First-principles data

With GW (G0W0@PBEsol), we obtain for AgAlO2 [P63/mmc] a computed band gap of 2.73 eV. In the lab, AgAlO2 (orthorhombic β, Pna21) shows a band gap of 2.95 eV.